First-principles data

Cr on Si's site in diamond cubic Si in Fd-3m (charge -1, spin 3/2, about C3v symmetry, nucleus: Si with 4 Si at 2.34 to 2.36 Å, 5.86 Å from the atom with the most spin, mean of 3 alike) was studied in DD-PBE0 on HSE06 geometries (remark: the isotropic part lacks core polarization), where its ²⁹Si isotropic hyperfine coupling constant equals -4.37 MHz and its anisotropic ²⁹Si hyperfine constant b (A∥ = a + 2b) equals -0.34 MHz.